Calculated properties

| crystal | case | theory | remark | O K-edge absorption intensity at the top of peak 1 of 4 (as a cross section) [Mb] | σ_abs at O K-edge peak 2 of 4 [Mb] | O K-edge NEXAFS cross section at the 3rd of 4 maxima [Mb] | σ_peak (O K-edge, peak 4 of 4) [Mb] |
|---|---|---|---|---|---|---|---|
| InGaZnO4 in the amorphous state | O atom (neighbours Zn at 1.90 Å (which has 4 O), Zn at 1.93 Å (5 O), In at 2.05 Å (5 O)), quenched, defect-free, sample ID 3, 1 eV broadening applied, energy calibrant: measured ZnO peak | LAK with a full core hole on r2SCAN geometries | not checked against measurements; a learned potential made the glass | 0.85 | 0.80 | 0.48 | 0.48 |